{"compound": "removal of one hydrogen atom from an isolated CH2FBr molecule to leave CHFBr", "method": "r²SCAN-D4//ωB97X-D3(BJ)", "remark": "not checked against measurements", "bond dissociation energy (BDE) at 0 K [eV]": 3.98}
{"compound": "the gas-phase dissociation CHF=CF → C2HF + F", "system": "parent molecule: 1,2-difluorovinyl radical", "method": "ωB97M-V//ωB97X-D3(BJ)", "remark": "not checked against measurements", "bond dissociation energy (BDE) at 0 K [eV]": 2.37}
{"compound": "removal of one bromine atom from an isolated WOBr molecule to leave WO", "method": "r²SCAN-D4//ωB97X-D3(BJ)", "remark": "not checked against measurements; a ground state's spin is unsure", "bond dissociation energy (BDE) at 0 K [eV]": 4.36}
{"compound": "the gas-phase dissociation InMe2(OiPr) → InMe2 + OiPr", "method": "PBE0-D3(BJ)//ωB97X-D3(BJ)", "remark": "not checked against measurements", "bond dissociation energy (BDE) at 0 K [eV]": 3.27}
{"compound": "the gas-phase dissociation SiMe(NC4H8) → SiMe + NC4H8", "system": "ligand: pyrrolidino", "method": "B2GP-PLYP-D3(BJ)//ωB97X-D3(BJ)", "remark": "not checked against measurements", "bond dissociation energy (BDE) at 0 K [eV]": 4.00}
{"compound": "removal of one iodine atom from an isolated YI2 molecule to leave YI", "method": "ωB97M-V//ωB97X-D3(BJ)", "remark": "not checked against measurements", "bond dissociation energy (BDE) at 0 K [eV]": 3.44}
{"compound": "the gas-phase dissociation CBr3I → CBr2I + Br", "method": "B2GP-PLYP-D3(BJ)//ωB97X-D3(BJ)", "remark": "not checked against measurements", "bond dissociation energy (BDE) at 0 K [eV]": 2.23}
{"compound": "the gas-phase dissociation Hacac → acac + H", "system": "parent molecule: acetylacetone (enol), acac: the neutral radical of the acetylacetonato ligand", "method": "PBE0-D3(BJ)//ωB97X-D3(BJ)", "remark": "not checked against measurements", "bond dissociation energy (BDE) at 0 K [eV]": 4.00}
{"compound": "removal of one chlorine atom from an isolated RuO2Cl2 molecule to leave RuO2Cl", "method": "r²SCAN-D4//ωB97X-D3(BJ)", "remark": "not checked against measurements", "bond dissociation energy (BDE) at 0 K [eV]": 2.54}
{"compound": "gas-phase dissociation InBr3(PMe3) → InBr2(PMe3) + Br", "method": "r²SCAN-D4//ωB97X-D3(BJ)", "remark": "not checked against measurements", "bond dissociation energy (BDE) at 0 K [eV]": 3.47}
{"compound": "the gas-phase dissociation SiMe(OH) → SiMe + OH", "method": "PBE0-D3(BJ)//ωB97X-D3(BJ)", "remark": "not checked against measurements", "bond dissociation energy (BDE) at 0 K [eV]": 5.06}
{"compound": "removal of OAc from gaseous Mo(OAc)2 to leave Mo(OAc)", "method": "PBE0-D3(BJ)//ωB97X-D3(BJ)", "remark": "not checked against measurements", "bond dissociation energy (BDE) at 0 K [eV]": 5.27}